DFT results

[r2SCAN] SrCuAu4Sn2 (space group R-3m): volume = 22 Å³ per atom
[r2SCAN+rVV10] CsSn₅Cl₁₁ (space group #12): volume = 30 Å³ per atom